{"formula": "Ta", "sg": "No. 229", "case": "dilute solid solution of ytterbium", "xc": "r2SCAN meta-GGA", "E_sol(Yb_Ta) [eV]": 2.22, "Ta-site substitutional solution enthalpy of Yb at solute saturation [eV]": 2.22, "misfit volume of substitutional ytterbium on the tantalum sublattice [Å^3]": 6.2}